Calculated properties

r2SCAN ΔSCF on HSE06 geometries gives an In atom (bonded to 4 O at 2.07 to 2.31 Å and 1 S at 2.46 Å; bonded to the added S; 1.2 Å into the amorphous InGaZnO4 from the interface) at an O vacancy with added S (charge 0; 0.3 Å into the amorphous Al2O3 from the interface) in a stack of non-crystalline Al$_2$O$_3$ layer over a non-crystalline InGaZnO$_4$ underlayer (remark: atoms' shifts narrowly missed their lab check; one small model of the interface; includes a wider rearrangement of the stack) an In 3d chemical shift from the average binding energy in the bulk-like region of the amorphous InGaZnO$_4$ in the absence of the defect of 0.51 eV.
HSE06 ΔSCF on r2SCAN geometries gives an In atom (neighbours O at 2.13, 2.15, 2.16 and 2.32 Å; H at 1.75 Å; nearest metal Ga at 3.00 Å; 1.75 Å from the defect) at an O vacancy holding one H (charge -1; as H on metal; the missing O was bonded to 1 In, 1 Ga and 1 Zn; nearest metals Ga at 1.5 Å, Zn at 1.7 Å, In at 2.3 Å, Zn at 3.0 Å and Zn at 3.3 Å) in amorphous InGaZnO4 of low density (5.24 g/cm³) (remark: not checked against measurements; a learned potential made the glass; it may ionize in a larger cell; metals trap two of the electrons, and in HSE06 such forms are almost never as stable as charge +1; without the cell's charged background, about 0.2 eV higher per unit of positive charge) an In 3d BE shift vs. mean In BE of the defect-free film of -0.52 eV.
r2SCAN ΔSCF gives an In atom (with a share of the trapped electrons; neighbours O at 2.11, 2.20, 2.21 and 2.27 Å; nearest metal In at 3.02 Å; 3.26 Å from the defect) at interstitial H (charge -1; as a hydroxyl; nearest metals Zn at 2.4 Å, Zn at 2.5 Å, Ga at 2.9 Å, Ga at 3.2 Å and In at 3.3 Å) in amorphous mixed oxide of indium, gallium and zinc in the atomic proportions 3:1:2 (remark: not checked against measurements; a learned potential made the glass; it may ionize in a larger cell; metals trap two of the electrons, and in HSE06 such forms are almost never as stable as charge +1; includes a lasting rearrangement of the glass; without the cell's charged background, about 0.2 eV higher per unit of positive charge) an In 3d BE shift vs. mean In BE of the defect-free film of -0.44 eV.
LAK ΔSCF on r2SCAN geometries gives an In atom (neighbours O at 2.09, 2.12, 2.15, 2.24, 2.28 and 2.30 Å; nearest metal Ga at 3.01 Å) in amorphous In-Ga-Zn oxide (In:Ga:Zn = 3:2:1) (defect-free, quenched sample 4) (remark: not checked against measurements; a learned potential made the glass) an In 3d BE shift vs. mean In BE of the defect-free film of -0.17 eV.
r2SCAN ΔSCF predicts that a metal with a share of the trapped electrons at interstitial H (charge -1; with two electrons trapped on metals) in amorphous mixed oxide of indium, gallium and zinc in the atomic proportions 10:1:1 (remark: not checked against measurements; a learned potential made the glass; without the cell's charged background, about 0.2 eV higher per unit of positive charge; most sites may ionize in a larger cell; some sites aren't minima in HSE06; most sites include a lasting rearrangement of the glass; most sites are probably less stable than at charge +1) has an average In 3d binding energy shift for 43 sites occupied by In, with respect to the In average in the defect-free film of -0.31 eV, an In 3d CLS (min. of 43 In sites, site BE minus average In BE in the defect-free film) of -0.90 eV, an In 3d core-level shift (CLS) from the mean In 3d BE of the defect-free film, maximum across the 43 sites that are In of 0.00 eV, an avg. ΔBE(In 3d) (9 sites bonded to 3 O, vs. mean In BE of the defect-free film) of -0.38 eV, an avg. ΔBE(In 3d) (27 sites bonded to 4 O, vs. mean In BE of the defect-free film) of -0.27 eV and an avg. ΔBE(In 3d) (7 sites bonded to 5 O, vs. mean In BE of the defect-free film) of -0.38 eV.
HSE06 ΔSCF on r2SCAN geometries gives an In atom (neighbours O at 2.06, 2.09, 2.16, 2.17 and 2.31 Å; nearest metal Zn at 3.04 Å) in In-Zn-O in the amorphous phase (In:Zn at. ratio 1:1) (pristine, quenched model 5) (remark: not checked against measurements; a learned potential made the glass) an In 3d BE shift vs. mean In BE of the defect-free film of -0.11 eV.
HSE06 ΔSCF on r2SCAN geometries gives an In atom (with a share of the trapped electrons; neighbours O at 2.14, 2.17, 2.20, 2.27 and 2.49 Å; nearest metal Ga at 2.68 Å; 2.75 Å from the defect) at interstitial H (charge -1; as a hydroxyl; nearest metals Ga at 2.5 Å, In at 2.7 Å, In at 2.8 Å, In at 3.2 Å and Ga at 3.2 Å) in amorphous mixed oxide of indium, gallium and zinc in the atomic proportions 1:4:1 (remark: not checked against measurements; a learned potential made the glass; metals trap two of the electrons, and in HSE06 such forms are almost never as stable as charge +1; without the cell's charged background, about 0.2 eV higher per unit of positive charge) an In 3d BE shift vs. mean In BE of the defect-free film of -0.75 eV.
PBEsol ΔSCF on HSE06 geometries predicts that an In atom (bonded to 6 O at 2.05 to 2.49 Å; 2.5 Å from the defect's centre; 1.5 Å into the amorphous InGa3Zn2O8 from the interface) at an O vacancy with added 2 H (charge +2; 0.1 Å into the amorphous Al2O3 from the interface) in a stack of amorphous Al2O3 on amorphous InGa3Zn2O8 (remark: atoms' shifts narrowly missed their lab check; one small model of the interface; includes a wider rearrangement of the stack) has an In 3d binding energy shift with respect to the same atom without the defect of 0.72 eV, a contribution of initial-state effects to the indium 3d XPS shift compared with the same atom without the defect of 0.77 eV and a final-state contribution to the In 3d core-level shift relative to the same atom without the defect of -0.05 eV.
r2SCAN ΔSCF predicts that an In atom (with a share of the trapped electrons; neighbours O at 2.20, 2.24, 2.25 and 2.26 Å; nearest metal In at 2.98 Å; 2.81 Å from the defect) at interstitial H (charge -1; as a hydroxyl; nearest metals Zn at 2.5 Å, Zn at 2.7 Å, In at 2.8 Å, In at 2.8 Å and In at 2.9 Å) in In-Zn-O in the amorphous phase (In:Zn at. ratio 5:1) (remark: not checked against measurements; a learned potential made the glass; it may ionize in a larger cell; metals trap two of the electrons, and in HSE06 such forms are almost never as stable as charge +1; without the cell's charged background, about 0.2 eV higher per unit of positive charge) has an In 3d BE shift vs. mean In BE of the defect-free film of 0.09 eV.
LAK ΔSCF on r2SCAN geometries predicts that an In atom (with a share of the trapped electrons; neighbours O at 2.15, 2.18, 2.24 and 2.26 Å; nearest metal Zn at 2.68 Å; 3.42 Å from the defect) at interstitial H (charge -1; as a hydroxyl; nearest metals In at 2.3 Å, Zn at 2.3 Å, Zn at 2.6 Å, In at 2.7 Å and In at 2.8 Å) in amorphous mixed oxide of indium, gallium and zinc in the atomic proportions 3:1:1 (remark: not checked against measurements; a learned potential made the glass; it may ionize in a larger cell; metals trap two of the electrons, and in HSE06 such forms are almost never as stable as charge +1; without the cell's charged background, about 0.2 eV higher per unit of positive charge) has an In 3d BE shift vs. mean In BE of the defect-free film of -0.48 eV.
LAK ΔSCF on r2SCAN geometries gives an In atom (with a share of the trapped electrons; neighbours O at 2.12, 2.19, 2.32 and 2.59 Å; nearest metal Ga at 2.76 Å; 2.91 Å from the defect) at interstitial H (charge -1; as a hydroxyl; nearest metals In at 2.6 Å, In at 2.7 Å, In at 2.7 Å, In at 2.8 Å and In at 2.9 Å) in amorphous mixed oxide of indium, gallium and zinc in the atomic proportions 2:3:1 (remark: not checked against measurements; a learned potential made the glass; it may ionize in a larger cell; metals trap two of the electrons, and in HSE06 such forms are almost never as stable as charge +1; includes a lasting rearrangement of the glass; without the cell's charged background, about 0.2 eV higher per unit of positive charge) an In 3d BE shift vs. mean In BE of the defect-free film of -0.64 eV.
r2SCAN ΔSCF gives the indium-sodium pair (In$_{\mathrm{Cd}}$–Na$_{\mathrm{Cd}}$) in CdTe (charge 0, atom: In with 4 Te at 2.78 to 2.84 Å, part of the defect) (remark: such values missed their lab check, which had only other elements) an In 3d core-level shift with respect to In_Cd in the +1 charge state of -0.28 eV, an initial-state term of ΔE$_B$(In 3d) (reference: In on the Cd site, defect charge +1) of -0.30 eV and a final-state screening term in ΔE$_B$(In 3d) relative to In_Cd(q = +1) of 0.02 eV.